When a neutral Zr vacancy (site 1 of 5) in ScZr12Al3 (space group P4/mmm) (32-atom cell) is calculated with hybrid DFT (HSE06), the density of electronic states g(E) within roughly 0.4 eV on either side of the Fermi level is 0.847 states/eV per atom.

We ran DFT (LDA) on the (100) orthorhombic ordered Zr0.5Ti0.5AsTe surface (space group No. 44) (thickness t = 5.4 Å) and found that its workfunction is 4.17 eV.

We ran hybrid DFT (HSE06) on a 2D form of simple hexagonal graphite (carbon) (1L) and found that its calculated E_gap is 0.00 eV. As measured, C (graphene) has a band gap of 0.5 eV (monolayer, film, epitaxial layer periodically bonded to SiC substrate, grown at 1360 C; not free-standing graphene, angle-resolved photoemission).

When a Mn dopant on a Ti site (Mn(Ti)) in monoclinic Al4ZnNi2Ti (space group No. 12) (substituted fraction x = 1/4) is calculated with DFT (r2SCAN), the density of electronic states g(E) within roughly 0.4 eV on either side of the Fermi level is 0.386 states/eV per atom, the spin polarization near the Fermi level is 0.50 %, the total spin magnetic moment of the cell is 2.067 μB and the maximum site-projected spin moment is 3.339 μB.

When a 2D form of monoclinic NbZr2HfS8 (space group No. 12) (1L) is calculated with r2SCAN+D3(BJ), the mean nearest-neighbour (NN) spacing is 2.518 angstrom, the thickness between the outermost atoms is 2.966 angstrom, the lattice parameter along the a axis is 3.579 angstrom and the unit cell dimension b is 12.45 angstrom.

We ran AK13 on neutral interstitial Sb (Sb(i)) in monoclinic GeBiSbTe4 (space group No. 3) (28 atoms per supercell) and found that its calculated E_gap (HOMO-LUMO) is 0.000 eV.

We ran rVV10 on a 2D form of rhombohedral Sb3Se4 (space group No. 166) (2-layer) and found that its workfunction is 4.70 eV.

We ran optB88-vdW on a (100) slab of AlIn8 (film thickness ~10 Å) and found that its workfunction is 3.75 eV.

We ran DFT (LDA) on the (001) orthorhombic Zn8Ag2Ir surface (space group No. 71) (thickness t = 11.3 Å) (remark: doubtful: it includes the strain energy of another functional's geometry) and found that its surface energy σ is 1.59 J/m².

We ran DFT-PBEsol on a neutral S vacancy (next to 1 Cr and 2 In) in a sheet of InCrS3 (20-atom cell) (remark: doubtful: this method may have relaxed the cell to another structure than the given one) and found that its electron affinity is 5.45 eV.

When tetragonal yttrium nickel borocarbide (space group No. 139) is calculated with DFT (LDA), the density of electronic states g(E) within roughly 0.2 eV on either side of the Fermi level is 0.494 states/eV per atom.

When a neutral Se vacancy defect (v(Se)) (next to 1 Pt and 2 Sn) in a sheet of PtSn2S4Se2 (27 atoms per supercell) is calculated with hybrid DFT (HSE06) (remark: doubtful), the electron affinity is 4.66 eV.

When monoclinic FeNbScGe2 (space group No. 12) is calculated with r2SCAN+rVV10, the E_f is -0.45 eV per atom.

When an O dopant on a N site (O(N)) in cubic Zn3Zr3N (space group No. 227) (substituted fraction x = 1/4) is calculated with DFT (r2SCAN) (remark: doubtful: the average over energy may be far from the value at the Fermi level itself, and can even change the other way), the density of electronic states g(E) within roughly 0.4 eV on either side of the Fermi level is 0.619 states/eV per atom.

When the (11-20) surface of MgZn3Se3Te (space group P3m1) (6.2 Å film) is calculated with hybrid DFT (HSE06), the calculated Eg^dir is 3.023 eV.

We ran DFT (LDA) on the (100) surface of RhNiP (space group P4/nmm) (3.5 Å film) and found that its workfunction is 5.13 eV.